| Formula | Symmetry | Method | Result |
|---|---|---|---|
| monoclinic Tl₃Tb₂YTe₆ (thallium terbium yttrium telluride) | C2/m, monoclinic | r2SCAN+rVV10 | electron band mass 0.58 mₑ |
| cubic Ca₄MgZn intermetallic | F4̄3m, cubic | r²SCAN | total magnetic moment per atom 0.01 μB/atom |